First-principles data

compound & symmetry & system & theory & result \\
\hline
alpha-Al2O3 & R-3c & -3.6% biaxial strain in the (0001) plane, other dimensions held & SevenNet-0 (machine-learned potential) & energy difference ΔE with respect to the unstrained lattice 46.56 meV/atom; average in-plane normal stress (+ tensile, − compressive) -25.64 GPa \\
trigonal MgZn$_{2}$O$_{3}$ & P3m1, trigonal & -0.75% biaxial strain in the (0001) plane & PBE+D3(BJ) & energy difference ΔE with respect to the unstrained lattice 1.120 meV/atom; average in-plane normal stress (+ tensile, − compressive) -1.850 GPa \\
orthorhombic In$_{3}$P$_{2}$As & Pmm2, orthorhombic & +1% biaxial strain in the (001) plane & r2SCAN & energy difference ΔE with respect to the unstrained lattice 1.442 meV/atom; average in-plane normal stress (+ tensile, − compressive) 0.868 GPa \\
Hf$_{2}$SnS$_{3}$Se$_{3}$ & - & atomically thin sheet, +3% biaxial strain in its plane & PET-MAD-S 1.6 (machine-learned potential) & energy difference ΔE with respect to the unstrained lattice 17.20 meV/atom; average in-plane stress (tensile positive) 2.182 N/m \\
Sc2PbSnO6 & R3 & +4.5% shear strain between [1-100] and [11-20] & MACE-MPA-0 (machine-learned potential) & energy difference ΔE with respect to the unstrained lattice 4.953 meV/atom; shear stress τ 2.618 GPa \\
rutile titanium dioxide & P4$_{2}$/mnm, tetragonal & +2.25% biaxial strain in the (001) plane, other dimensions held & PBE & energy difference ΔE with respect to the unstrained lattice 12.43 meV/atom; average in-plane normal stress (+ tensile, − compressive) 8.208 GPa \\
orthorhombic Ag$_{7}$Cd & Cmmm, orthorhombic & +2% biaxial strain in the (010) plane, other dimensions held & GFN1-xTB (tight binding) & energy difference ΔE with respect to the unstrained lattice 8.987 meV/atom; average in-plane normal stress (+ tensile, − compressive) 3.501 GPa \\
orthorhombic tridymite (SiO2) & C2221 & +4.5% uniaxial strain along [010], other dimensions held & non-SCC DFTB (tight binding) & energy difference ΔE with respect to the unstrained lattice 8.656 meV/atom; uniaxial normal stress (compression negative) 4.665 GPa \\